Computed values

compound  symmetry  system  functional  remark  phonon mean free path at 50% cumulative thermal conductivity [nm]
rhombohedral ZnInGaO4  R3m, No. 160  Y(In) defect, ordered crystal model, 1E20/cm3 uncharged defects, 300 K, relaxation-time approx.  HSE06 (partly with r²SCAN force constants) + T-matrix and Boltzmann transport  the same calculation in r2SCAN missed its lab check; the real, disordered material conducts heat much less well  150